Computed values

Within HSE06 hybrid DFT, half-Heusler TiPtGe [F-43m] (remark: doubtful: the result may have an error that comes from the set-up or the analysis) is found to have an electron effective mass of 0.82 mₑ.
Within rev-vdW-DF2, BaO6SrTiZr [F-43m, no. 216] (under uniaxial strain of +1.5% in the [001] direction) is found to have a strain energy of 2.400 meV atom⁻¹ and a tension-positive uniaxial stress of 3.766 GPa.